Simulation summary

InGa2AlSb4 (space group Pmm2, no. 25) was studied in HSE06@PBE, where its computed smallest direct gap equals 0.830 eV.
Within HSE06@PBE, PbHfO2S (space group P4/mmm, no. 123) is found to have a computed smallest direct gap of 2.128 eV.
Within r2SCAN0, Mg3Sb2 (space group P-3m1) is found to have a computed smallest direct gap of 2.772 eV.
Within GW (G0W0 from PBEsol), Al5InN6 (space group P4/mmm, no. 123) is found to have a computed smallest direct gap of 4.928 eV.